According to optB88-vdW//rev-vdW-DF2, the reaction CH3CH2OH* → CH3CH2O* + H* on Ru(0001) precovered with 2.5 acac per nm² (1.59 nm² cell, acac: acetylacetonate) (remark: the same calculation in rev-vdW-DF2 missed its lab check on clean surfaces' barriers; the barrier may be too high, as the path starts above the reactants' lowest state; any barrier to entering the layer is left out) has a saddle-point energy with respect to the gaseous reactant of -0.06 eV.
At the HSE06 on r²SCAN geometries level, a Zn atom (bonded to 4 O; 3.93 Å from the defect) at an O vacancy (charge +2; the missing O was bonded to 1 In and 2 Zn; nearest metals Zn at 1.9 Å, Zn at 2.2 Å, Zn at 2.6 Å, In at 3.0 Å and In at 3.4 Å) in amorphous In-Ga-Zn oxide (In:Ga:Zn = 1:1:4) (remark: such values missed their lab check; a learned potential made the glass) shows a ⁶⁷Zn quadrupole coupling constant (C_Q) of -14.3 MHz.
At the PBEsol level, rocksalt-structured GaN with 25% of its cation sites taken by Mg and 8.33% by Mo (stress-free, one quasi-random Ga32Mg12Mo4N48 cell) (remark: the same calculation in r2SCAN+rVV10 missed its lab check) shows a total energy difference with respect to the wurtzite phase of 376.9 meV per formula unit.
According to LAK on r²SCAN geometries, an O atom (bonded to 1 In and 3 Ga at 1.84 to 2.50 Å) in a-In–Ga–Zn–O with cation ratio In:Ga:Zn = 1:4:1 (defect-free, quenched sample 5) (remark: such values missed their lab check; a learned potential made the glass) has a ¹⁷O QCC (C_Q) of 2.74 MHz.